Crystal; Symmetry; System; Theory; Result
Fe7Ni; Im-3m; neutral missing Fe atom, site 6b at 0 0.5 0.5, Fe-rich; r²SCAN; "unrelaxed formation energy E_f 2.34 eV; Δμ_tot -1.6 μB"
Cs2AuBr; P4/mmm; neutral missing Au atom, Au-rich; r2SCAN+rVV10; "unrelaxed formation energy E_f 0.77 eV; Δμ_tot 1 μB"
Ir2Al9; P21/c; neutral missing Ir atom, Ir-rich; r²SCAN; "unrelaxed formation energy E_f 4.57 eV; Δμ_tot 0.0 μB"
SrO2; Pnma; neutral Sr vacancy, Sr-rich; r²SCAN; "unrelaxed formation energy E_f 8.79 eV; Δμ_tot 2 μB"
Na3SbSe3; P213; neutral missing Sb atom, Sb-rich; r2SCAN+rVV10; "unrelaxed formation energy E_f 3.78 eV; Δμ_tot 1 μB"
ordered CsI0.25Cl0.75; Cmmm; neutral missing Cs atom, site 4g at 0.23 0 0, Cs-rich; r2SCAN+rVV10; "unrelaxed formation energy E_f 5.34 eV; Δμ_tot 1 μB"
monoclinic WO3; P21/c; neutral missing O atom, site 4e at 0.21 0.01 1.0, O-rich; r²SCAN; "unrelaxed formation energy E_f 6.03 eV; Δμ_tot 0.0 μB"
HoFe4Al8; I4/mmm; neutral missing Fe atom, Fe-rich; r²SCAN; "unrelaxed formation energy E_f 2.01 eV; change in total magnetic moment excluding 4f moments -1.4 μB"
Zn4InGaO7; P63/mmc; neutral missing O atom, site 4e at 0 0 0.11, O-rich; r²SCAN; "unrelaxed formation energy E_f 4.53 eV; Δμ_tot 0.0 μB"
In2SbAs; P-4m2; neutral Sb vacancy, Sb-rich; r2SCAN+rVV10; unrelaxed formation energy E_f 3.14 eV
langasite-type Sr3Al3TaSi2O14; -; neutral missing Al atom, Al-rich; r²SCAN; "unrelaxed formation energy E_f 14.20 eV; Δμ_tot 1 μB"
ZrMnSi; Pnma; neutral missing Mn atom, Mn-rich; r²SCAN; "unrelaxed formation energy E_f 2.39 eV; Δμ_tot 4 μB"